crystal	case	theory	remark	energy difference from the AbbA BaB stacking order [meV per unit cell]	interlayer distance between facing atomic planes [Å]
antiparallel bilayer of H-WTe2 on GaS in AbbA AcA stacking	sites lettered from the bottom, anions in capitals, strained to a common lattice	rev-vdW-DF2	not checked against measurements; sensitive to the choice of valence shells	72.16	3.941